tetragonal NaCuInGaTe4 [I-4, #82]; HSE06 hybrid DFT; calculated band-gap energy 1.3 eV
trigonal RhAg [P-3m1, #164], cell parameters taken from RhPd; HSE06 hybrid DFT; calculated band-gap energy 0.0 eV
Ba4N2HI [R-3m], +1.5% uniaxial strain along [0001]; TASK; calculated band-gap energy 2.2 eV
Rb4ClBr3 [Pm-3m]; DD-r²SCANH; calculated band-gap energy 7.7 eV
tetragonal MnCo5Ni2 [I4/mmm, #139], cell parameters taken from MnCo5Pt2; PBEsol+SOC; calculated band-gap energy 0.0 eV
monoclinic ordered LaSe0.75S0.25At [Cm, #8]; DD-RSH-CAM; calculated band-gap energy 3.4 eV
cubic Cs2KMoI6 [Fm-3m, #225]; r2SCAN meta-GGA; calculated band-gap energy 2.0 eV
monoclinic aluminum(III) oxide (Al2O3) [C2/m, #12]; PBE0; calculated band-gap energy 7.3 eV [measured: Al2O3 (phase not stated): band gap 8.7 eV]